| compound | case | theory | remark | initial-state O 1s core-level binding energy shift relative to the O average in the defect-free film [eV] | initial-state oxygen 1s core-electron binding energy minus that of the same atom without the defect [eV] |
|---|---|---|---|---|---|
| amorphous InGaZnO_x (In/Ga/Zn molar ratio 3/2/1) | O atom (bonded to 2 In and 2 Ga; 3.83 Å from the defect) at an O vacancy (charge +2; the missing O was bonded to 1 In and 2 Ga; nearest metals In at 2.2 Å, Ga at 2.4 Å, Ga at 3.2 Å, In at 3.7 Å and Ga at 3.8 Å) | r²SCAN | not checked against measurements; a learned potential made the glass; without the cell's charged background, about 0.2 eV higher per unit of positive charge; with the core hole its sign may differ | 0.43 | 0.04 |
| a-In-Ga-O (cation ratio In:Ga = 3:1) | O atom (bonded to 3 In and 1 Ga; 3.16 Å from the defect) at an O vacancy with one H 3.2 Å away (charge -1; as H on metal; the missing O was bonded to 4 In; the metals nearest to the vacant site are In at 1.8 Å, In at 1.8 Å, In at 2.4 Å, In at 3.8 Å and In at 3.8 Å) | r²SCAN | not checked against measurements; a learned potential made the glass; metals trap two of the electrons, and in HSE06 such forms are almost never as stable as charge +1; without the cell's charged background, about 0.2 eV higher per unit of positive charge; with the core hole its sign may differ | 0.36 | -0.05 |
| amorphous InGaZnO_x (In/Ga/Zn molar ratio 2/1/2) | O atom (bonded to 3 In and 1 Ga; to 2 In and 1 Ga without the defect; 3.21 Å from the defect) at an O vacancy (charge 0; the missing O was bonded to 2 In, 1 Ga and 1 Zn; nearest metals Zn at 1.5 Å, Ga at 1.6 Å, In at 2.7 Å, In at 2.7 Å and Zn at 3.2 Å) | r²SCAN | not checked against measurements; a learned potential made the glass; with the core hole its sign may differ | 0.07 | 0.05 |
| a-In-Zn-O (cation ratio In:Zn = 5:1) | O atom (bonded to 4 In; to 3 In without the defect; 2.83 Å from the defect) at an O vacancy with one H 2.8 Å away (charge -1; as H on metal; the missing O was bonded to 3 In; the metals nearest to the vacant site are In at 1.5 Å, In at 1.9 Å, In at 2.3 Å, In at 2.8 Å and In at 3.4 Å) | r²SCAN | not checked against measurements; a learned potential made the glass; metals trap two of the electrons, and in HSE06 such forms are almost never as stable as charge +1; without the cell's charged background, about 0.2 eV higher per unit of positive charge; with the core hole its sign may differ | 0.26 | 0.45 |
| amorphous In-Ga-Zn oxide (In:Ga:Zn = 2:1:3) | O atom (bonded to 1 In and 3 Zn; 3.44 Å from the defect) at an O vacancy (charge +2; the missing O was bonded to 2 In and 2 Zn; nearest metals In at 2.4 Å, In at 2.4 Å, Zn at 2.6 Å, Zn at 3.4 Å and Zn at 3.5 Å) | r²SCAN | not checked against measurements; a learned potential made the glass; without the cell's charged background, about 0.2 eV higher per unit of positive charge; with the core hole its sign may differ | -0.26 | 0.15 |
| amorphous In-Ga oxide (In:Ga = 1:5) | O atom (bonded to 3 Ga; 2.77 Å from the defect) at an O vacancy (charge 0; the missing O was bonded to 3 Ga; nearest metals Ga at 1.5 Å, Ga at 1.7 Å, Ga at 1.9 Å, Ga at 3.6 Å and Ga at 3.6 Å) | r²SCAN | not checked against measurements; a learned potential made the glass; with the core hole its sign may differ | -0.49 | -0.22 |
| a-Ga-Zn-O (cation ratio Ga:Zn = 1:2) | O atom (bonded to 4 Zn; 3.89 Å from the defect) at an O vacancy holding one H (charge -1; as H on metal; the missing O was bonded to 1 Ga and 3 Zn; nearest metals Zn at 1.8 Å, Zn at 1.9 Å, Zn at 1.9 Å, Ga at 2.3 Å and Zn at 3.2 Å) | r²SCAN | not checked against measurements; a learned potential made the glass; metals trap two of the electrons, and in HSE06 such forms are almost never as stable as charge +1; without the cell's charged background, about 0.2 eV higher per unit of positive charge; with the core hole its sign may differ | -0.38 | -0.25 |
| amorphous InGaZnO_x (In/Ga/Zn molar ratio 2/3/1) | O atom (bonded to 2 In, 1 Ga and 1 Zn; 2.97 Å from the defect) at an O vacancy (charge +2; the missing O was bonded to 1 In and 2 Ga; nearest metals Ga at 2.2 Å, In at 2.2 Å, Ga at 2.8 Å, Zn at 3.0 Å and In at 3.1 Å) | r²SCAN | not checked against measurements; a learned potential made the glass; without the cell's charged background, about 0.2 eV higher per unit of positive charge; with the core hole its sign may differ | 0.65 | 0.27 |
| a-In-Zn-O (cation ratio In:Zn = 1:1) | O atom (neighbours Zn at 1.95 Å (which has 4 O), In at 2.07 Å (5 O), In at 2.14 Å (6 O), In at 2.25 Å (5 O); 2.55 Å from the defect) at an O vacancy (charge 0; the missing O was bonded to 3 In and 1 Zn; nearest metals Zn at 1.6 Å, In at 2.0 Å, In at 2.0 Å, In at 2.9 Å and In at 3.1 Å) | r²SCAN | not checked against measurements; a learned potential made the glass; with the core hole its sign may differ | 0.12 | 0.33 |
| amorphous InGaZnO_x (In/Ga/Zn molar ratio 1/3/2) | O atom (bonded to 1 In and 2 Ga; 3.55 Å from the defect) at an O vacancy (charge +2; the missing O was bonded to 3 Ga; nearest metals Ga at 1.9 Å, Ga at 2.1 Å, Ga at 2.4 Å, Ga at 3.3 Å and Ga at 3.3 Å) | r²SCAN | not checked against measurements; a learned potential made the glass; includes a lasting rearrangement of the glass; without the cell's charged background, about 0.2 eV higher per unit of positive charge; with the core hole its sign may differ | 0.21 | 0.18 |
| a-In-Ga-O (cation ratio In:Ga = 1:2) | O atom (bonded to 1 In and 2 Ga; 3.04 Å from the defect) at an O vacancy (charge 0; the missing O was bonded to 2 In and 2 Ga; nearest metals In at 1.8 Å, Ga at 2.1 Å, Ga at 2.1 Å, In at 2.6 Å and Ga at 3.3 Å) | r²SCAN | not checked against measurements; a learned potential made the glass; with the core hole its sign may differ | 0.15 | -0.09 |
| a-In-Ga-O (cation ratio In:Ga = 1:1) | O atom (bonded to 3 Ga; 3.28 Å from the defect) at interstitial H (charge -1; as a hydroxyl; nearest metals Ga at 2.4 Å, In at 2.5 Å, In at 2.6 Å, Ga at 3.1 Å and In at 3.2 Å) | r²SCAN | not checked against measurements; a learned potential made the glass; metals trap two of the electrons, and in HSE06 such forms are almost never as stable as charge +1; includes a lasting rearrangement of the glass; without the cell's charged background, about 0.2 eV higher per unit of positive charge; with the core hole its sign may differ | 0.54 | -0.37 |
| amorphous In$_{2}$O$_{3}$ (a-In$_{2}$O$_{3}$) | O atom (bonded to 4 In; 2.91 Å from the defect) at an O vacancy holding two H (charge +2; as one H on metal and a hydroxyl; the missing O was bonded to 3 In; nearest metals In at 2.2 Å, In at 2.3 Å, In at 2.4 Å, In at 3.2 Å and In at 3.2 Å) | r²SCAN | not checked against measurements; a learned potential made the glass; without the cell's charged background, about 0.2 eV higher per unit of positive charge; with the core hole its sign may differ | 0.41 | 0.14 |
| amorphous In-Ga-Zn oxide (In:Ga:Zn = 1:4:1) | O atom (bonded to 2 Ga and 1 Zn; 3.06 Å from the defect) at an O vacancy (charge +2; the missing O was bonded to 3 Ga; nearest metals Ga at 2.3 Å, Ga at 2.3 Å, Ga at 2.9 Å, Zn at 3.0 Å and Ga at 3.0 Å) | r²SCAN | not checked against measurements; a learned potential made the glass; includes a lasting rearrangement of the glass; without the cell's charged background, about 0.2 eV higher per unit of positive charge; with the core hole its sign may differ | -0.05 | 0.17 |
| amorphous InGaZnO_x (In/Ga/Zn molar ratio 5/1/3) | O atom (bonded to 2 In, 1 Ga and 1 Zn; 3.68 Å from the defect) at interstitial H (charge +1; as a hydroxyl; nearest metals Zn at 2.4 Å, Ga at 2.4 Å, In at 2.4 Å, In at 2.5 Å and Zn at 2.6 Å) | r²SCAN | not checked against measurements; a learned potential made the glass; without the cell's charged background, about 0.2 eV higher per unit of positive charge; with the core hole its sign may differ | 0.13 | 0.11 |
| amorphous In-Ga-Zn oxide (In:Ga:Zn = 3:1:1) | O atom (bonded to 3 In and 1 Ga; 2.88 Å from the defect) at interstitial H (charge -1; as H on metal; nearest metals Ga at 1.8 Å, In at 1.9 Å, Zn at 3.0 Å, In at 3.4 Å and In at 3.4 Å) | r²SCAN | not checked against measurements; a learned potential made the glass; usually not the lowest form at this charge; without the cell's charged background, about 0.2 eV higher per unit of positive charge; with the core hole its sign may differ | 0.03 | -0.16 |
| amorphous InGaZnO_x (In/Ga/Zn molar ratio 10/1/1) | O atom (bonded to 3 In; 3.52 Å from the defect) at interstitial H (charge -1; as H on metal; nearest metals In at 1.8 Å, In at 2.6 Å, In at 2.9 Å, In at 3.0 Å and In at 3.1 Å) | r²SCAN | not checked against measurements; a learned potential made the glass; the structure isn't a minimum in HSE06; usually not the lowest form at this charge; without the cell's charged background, about 0.2 eV higher per unit of positive charge; with the core hole its sign may differ | -0.20 | 0.13 |
| a-Ga-Zn-O (cation ratio Ga:Zn = 2:1) | O atom (bonded to 2 Ga and 1 Zn; 2.81 Å from the defect) at an O vacancy with one H 3.0 Å away (charge -1; as H on metal; the missing O was bonded to 2 Ga and 2 Zn; the metals nearest to the vacant site are Ga at 1.1 Å, Ga at 1.7 Å, Zn at 2.5 Å, Ga at 3.2 Å and Zn at 3.4 Å) | r²SCAN | not checked against measurements; a learned potential made the glass; metals trap two of the electrons; includes a lasting rearrangement of the glass; without the cell's charged background, about 0.2 eV higher per unit of positive charge; with the core hole its sign may differ | 0.32 | -0.16 |
| a-In-Ga-O (cation ratio In:Ga = 2:1) | O atom (bonded to 1 In and 2 Ga; 3.21 Å from the defect) at interstitial H (charge -1; as a hydroxyl; nearest metals In at 2.6 Å, In at 2.6 Å, In at 2.8 Å, In at 2.9 Å and In at 3.3 Å) | r²SCAN | not checked against measurements; a learned potential made the glass; metals trap two of the electrons, and in HSE06 such forms are almost never as stable as charge +1; without the cell's charged background, about 0.2 eV higher per unit of positive charge; with the core hole its sign may differ | -0.49 | -0.22 |
| amorphous InGaZnO_x (In/Ga/Zn molar ratio 1/1/4) | O atom (bonded to 1 In, 1 Ga and 2 Zn; 3.63 Å from the defect) at interstitial H (charge -1; as a hydroxyl; nearest metals Zn at 2.4 Å, Ga at 2.6 Å, Zn at 2.6 Å, Ga at 2.7 Å and Zn at 2.8 Å) | r²SCAN | not checked against measurements; a learned potential made the glass; the structure isn't a minimum in HSE06; it may ionize in a larger cell; metals trap two of the electrons, and in HSE06 such forms are almost never as stable as charge +1; includes a lasting rearrangement of the glass; without the cell's charged background, about 0.2 eV higher per unit of positive charge; with the core hole its sign may differ | 0.44 | -0.05 |
| a-In-Zn-O (cation ratio In:Zn = 1:5) | O atom (bonded to 4 Zn; 3.93 Å from the defect) at interstitial H (charge -1; as a hydroxyl; nearest metals Zn at 2.4 Å, Zn at 2.4 Å, Zn at 2.4 Å, Zn at 2.6 Å and Zn at 2.7 Å) | r²SCAN | not checked against measurements; a learned potential made the glass; metals trap two of the electrons, and in HSE06 such forms are almost never as stable as charge +1; includes a lasting rearrangement of the glass; without the cell's charged background, about 0.2 eV higher per unit of positive charge; with the core hole its sign may differ | 0.04 | -0.10 |
| a-In-Zn-O (cation ratio In:Zn = 2:1) | O atom (bonded to 4 In; 3.09 Å from the defect) at an O vacancy holding two H (charge +2; as one H on metal and a hydroxyl; the missing O was bonded to 4 In; nearest metals In at 2.1 Å, In at 2.3 Å, In at 2.3 Å, In at 2.7 Å and Zn at 3.7 Å) | r²SCAN | not checked against measurements; a learned potential made the glass; without the cell's charged background, about 0.2 eV higher per unit of positive charge; with the core hole its sign may differ | 0.44 | 0.03 |
| a-In-Zn-O (cation ratio In:Zn = 1:3) | O atom (bonded to 1 In and 3 Zn; 3.20 Å from the defect) at an O vacancy (charge 0; the missing O was bonded to 1 In and 3 Zn; nearest metals Zn at 1.8 Å, Zn at 1.9 Å, In at 2.2 Å, Zn at 2.8 Å and Zn at 3.4 Å) | r²SCAN | not checked against measurements; a learned potential made the glass; with the core hole its sign may differ | 0.39 | 0.14 |
| amorphous InGaZnO_x (In/Ga/Zn molar ratio 1/3/6) | O atom (bonded to 1 In, 1 Ga and 1 Zn; 3.73 Å from the defect) at an O vacancy with one H 2.9 Å away (charge -1; as H on metal; the missing O was bonded to 1 Ga and 2 Zn; the metals nearest to the vacant site are Ga at 1.5 Å, Zn at 1.7 Å, Zn at 1.8 Å, Zn at 2.7 Å and Ga at 3.3 Å) | r²SCAN | not checked against measurements; a learned potential made the glass; metals trap two of the electrons, and in HSE06 such forms are almost never as stable as charge +1; without the cell's charged background, about 0.2 eV higher per unit of positive charge; with the core hole its sign may differ | -0.72 | -0.29 |